{"compound": "SbAsP2", "space_group": "P1", "method": "revPBE+D3(BJ)", "remark": "doubtful: it includes the strain energy of another functional's geometry", "E_mix (ref. AsP and SbP, both Cmc21) [meV per atom]": 16.68}